monoclinic zirconium dioxide [No. 14], barium incorporated on the zirconium sublattice (Ba_{Zr}) by HSE06 hybrid DFT (remark: a charge may not be stable; the host's gap may be too narrow) => trap level E_t − E_v (0/1−) 1.39 eV, trap depth E_c − E_t (0/1−) 3.87 eV, trap level E_t − E_v (1−/2−) 1.48 eV, trap depth E_c − E_t (1−/2−) 3.79 eV
2H-MoS2 [P63/mmc], Ni on Mo's site by G0W0 from r2SCAN + r2SCAN+rVV10 relaxation energies (remark: less sure for a partly filled d or f shell; a charge may not be stable; a doubtful quasiparticle; not converged with the cell's size; not checked against measurements) => trap level E_t − E_v (1+/0) -0.02 eV
α-Al2O3 [R-3c], Pt on Al's site by r2SCAN with HSE06 band edges (remark: spin-orbit coupling matters here, and is left out; less sure for a partly filled d or f shell; an unsure finite-size correction; the host's gap may be too narrow) => trap level E_t − E_v (1−/3−) 6.23 eV, trap depth E_c − E_t (1−/3−) 1.88 eV
wurtzite cadmium sulphide [No. 186], silver incorporated on the cadmium sublattice (Ag_{Cd}) by r2SCAN+rVV10 with HSE06 band edges + a polaron self-interaction correction (remark: less sure for a partly filled d or f shell; may be too deep; this method missed its lab check) => trap level E_t − E_v (0/1−) 0.91 eV, trap depth E_c − E_t (0/1−) 1.32 eV; vs observed: CdS (P63mc): defect level above the valence band 260 meV, or 0.26 eV (for Ag, acceptor)